First-principles data

Q: What does PET-MAD-S 1.6 (machine-learned potential) give for cubic Mg2Si (+2% biaxial strain in the (001) plane, other dimensions held)?
A: The E(ε) − E(0) is 7.841 meV atom⁻¹ and the mean biaxial stress (tension positive) is 2.792 GPa.

Q: What does HSE06 hybrid DFT give for Rh2In2Sn (space group P-3m1) (-3% biaxial strain in the (0001) plane)?
A: The minimum optical phonon frequency ω_min at the Γ point (imaginary modes negative) is 128.0 cm⁻¹.

Task: estimate the PET-MAD-S 1.6 (machine-learned potential) result for SrCa3N2F2 (space group R-3m).
Answer: ΔE_f -2.2 eV/atom

Task: estimate the HSEsol result for L21 TaNi2Ga.
Answer: calculated band gap 0.0 eV

Q: What does DFT-LDA give for NaDyS2 (space group R-3m)?
A: The density of states N(E) averaged over approximately E_F ± 0.2 eV is 3.843 states/eV per atom, the mean Fermi velocity ⟨v_F⟩ is 0.199 10⁵ m/s, the spin polarisation of the electronic states near the Fermi level is -100 % and the highest spin magnetic moment among all atomic sites is 4.814 μ_B.

Task: estimate the GGA-PBEsol result for MgSc2Al (space group Fm-3m).
Answer: EPC constant λ 0.177 and electron mean free path at 300 K 8.217 nm

Task: estimate the HISS result for Cd3ZnS3Te (space group P3m1).
Answer: calculated smallest direct gap 0.976 eV

Task: estimate the GGA-PBEsol result for SrCaFe4Ge4 (space group Cmmm).
Answer: volume 16 A^3/atom

Q: What does DFT-LDA give for kesterite Ag2ZnSiS4?
A: The ΔE_f is -0.6 eV/atom.

Task: estimate the DFT-LDA result for Fe2SnGe (space group P4/mmm).
Answer: bulk modulus B_0 196 GPa

Task: estimate the HSE06 hybrid DFT result for GeSi7 (space group R3) (on the lattice of SnSi7) (remark: doubtful).
Answer: calculated band gap 0.2 eV

Task: estimate the PET-MAD-S 1.6 (machine-learned potential) result for Hf2PdSb3 (space group P-4m2).
Answer: volume 22 A^3/atom

Task: estimate the GGA-PBEsol result for MgFe2O3 (space group C2/m) (remark: not the ground state).
Answer: volume 9 A^3/atom

Task: estimate the r2SCAN meta-GGA result for Ba2SrS3 (space group P-3m1).
Answer: volume 31 A^3/atom

Task: estimate the GGA-PBEsol result for La2Si3 (space group Imm2).
Answer: ΔE_f -0.7 eV/atom

Q: What does r2SCAN meta-GGA give for BaGeF4 (space group Amm2) (remark: doubtful)?
A: The orientationally averaged effective hole mass (harmonic average) is 2.268 m0.